We ran rev-vdW-DF2 on interstitially dissolved silicon just under the stepped (211) face of rhodium (areal silicon concentration 1.4 nm⁻², lowest-energy configuration with the atom 2.15–4.3 Å below the surface) (remark: metastable, as a structure with a displaced host atom lies over 1 eV lower) and found that its height of Si above the clean surface's top atoms is -4.42 Å, its distance from Si to the nearest Rh is 2.19 Å and its Bader charge of Si is 1.78 e.